Calculated properties

AlB2 (P6/mmm) by PBEsol → formation enthalpy -0.07 eV per atom [lab value: formation enthalpy -67 kJ/mol (hexagonal)]
TiSeHBr (R3m) by r²SCAN+D3(BJ) → formation enthalpy -1.10 eV per atom
NbZn2Tl (P4/mmm) by r2SCAN → formation enthalpy 0.07 eV per atom
MnP-type IrSi by vdW-DF-cx (remark: doubtful: it includes the strain energy of another functional's geometry) → formation enthalpy -0.68 eV per atom [lab value: formation enthalpy -133.89 kJ/mol]
WC-type MoC by MACE-MPA-0 (machine-learned potential) → formation enthalpy -0.08 eV per atom [lab value: formation enthalpy -8.4 kJ/mol, or -0.0435 eV/atom (simple hexagonal, 298 K)]
Heusler Fe$_{2}$MnSi by PBEsol → formation enthalpy -0.42 eV per atom
PbSnIn$_{4}$Zn$_{2}$Sr$_{2}$ (P4mm), periodic 1/1 multilayer by SCAN (remark: doubtful: it includes the strain energy of another functional's geometry) → formation enthalpy -0.42 eV per atom
Zr$_{2}$Si (P4/nmm) by r2SCAN → formation enthalpy -0.71 eV per atom [lab value: Zr2Si (I4/mcm): formation enthalpy -210 kJ/mol (298 K)]
GaAlSe$_{3}$ (Pmm2), periodic 1/1 multilayer by r2SCAN → formation enthalpy -0.85 eV per atom
CuNi$_{5}$Sb$_{2}$ (R$\bar{3}$m) by r2SCAN → formation enthalpy -0.06 eV per atom
Pd$_{3}$Ni$_{3}$V$_{2}$ (Pmmn), periodic 2/2 multilayer by PET-OMat-S (machine-learned potential) → formation enthalpy -0.22 eV per atom
Pb$_{2}$MgCaBa$_{2}$ (P2$_{1}$/c), periodic 2/2 multilayer by PET-OMAD-S (machine-learned potential) → formation enthalpy -0.55 eV per atom
monoclinic Ba2HFI2 (P21/m, monoclinic), m/n superlattice, m = 2, n = 2 by PET-MAD-S 1.6 (machine-learned potential) → formation enthalpy -2.42 eV per atom
Mo$_{2}$CrTiC$_{2}$N$_{2}$ (P3m1), periodic 1/1 multilayer by PET-OMat-S (machine-learned potential) → formation enthalpy -0.43 eV per atom
V3Cr3Au2 (R32), 1 + 1 superlattice by PBEsol → formation enthalpy 0.09 eV per atom
Mn2CoNiSi2 (Pmc21), 1 + 1 superlattice by PBEsol → formation enthalpy -0.50 eV per atom
Sn$_{2}$GaPtBa (I4mm) by MACE-MPA-0 (machine-learned potential) → formation enthalpy -0.70 eV per atom
Mn4Fe2Pb3Ge3 (Pmma), 2 + 2 superlattice by PET-OMat-S (machine-learned potential) → formation enthalpy 0.13 eV per atom
CsSbS$_{2}$ (R3m) by r²SCAN+rVV10 (remark: doubtful: it includes the strain energy of another functional's geometry) → formation enthalpy -0.82 eV per atom
ZrNiAuSi2 (I-4m2) by WC (remark: doubtful: it includes the strain energy of another functional's geometry) → formation enthalpy -0.58 eV per atom
Rh3Ni (Pm-3m) by MACE-MPA-0 (machine-learned potential) → formation enthalpy 0.04 eV per atom
Cd$_{2}$MgCaBa$_{2}$Sb$_{2}$As$_{2}$ (Cm) by MACE-MPA-0 (machine-learned potential) → formation enthalpy -0.78 eV per atom
chalcopyrite MgGeSb$_{2}$ by r2SCAN → formation enthalpy -0.13 eV per atom
GaAlAgS$_{3}$Br (Cm), periodic 1/1 multilayer by PBEsol → formation enthalpy -0.78 eV per atom
CuIrRuNb (Pmmm) by PET-MAD-S 1.6 (machine-learned potential) → formation enthalpy -0.21 eV per atom
ZnBaO$_{2}$ (R$\bar{3}$m) by SevenNet-l3i5 (machine-learned potential) → formation enthalpy -1.94 eV per atom
rhombohedral Ag2In2SeSTe2 (R3m, rhombohedral), m/n superlattice, m = 2, n = 2 by r2SCAN → formation enthalpy -0.34 eV per atom
PtNiNb$_{2}$ (Pmm2), periodic 1/1 multilayer by PBEsol → formation enthalpy -0.39 eV per atom
VWNi8 (Pmmm), 1 + 1 superlattice by MACE-MPA-0 (machine-learned potential) → formation enthalpy -0.06 eV per atom
Mg2Ag3Hg (P-3m1) by OFR2 (remark: doubtful: it includes the strain energy of another functional's geometry) → formation enthalpy -0.13 eV per atom
Ni$_{3}$Ir$_{3}$Zr$_{2}$ (Pmmm) by MACE-MPA-0 (machine-learned potential) → formation enthalpy -0.58 eV per atom
TiFe4Zn (F-43m) by SevenNet-l3i5 (machine-learned potential) → formation enthalpy -0.19 eV per atom